Computed values

formula, symmetry, case, method, result
MgSO4·H2O, C2/c, Zn on Mg's site, r²SCAN with HSE06 band edges, (0/-2) thermodynamic transition level above the valence band edge 7.11 eV; (0/-2) thermodynamic transition level below the conduction band edge 0.56 eV
trigonal potassium germanium fluoride, -, Sb_Ge defect, r²SCAN with HSE06 band edges, PL band width W(300 K) for hole capture by the 0 state 0.90 eV
tetragonal Mg2BaP2, "I4/mmm, No. 139", "(101) surface plane, P termination above Mg, from the bulk band edges", r2SCAN meta-GGA, CBM depth below vacuum 3.96 eV
cubic BiZnTi6, "Pm-3, No. 200", "(100) surface plane, Ti termination above Ti2Zn", r2SCAN meta-GGA, work function φ 3.47 eV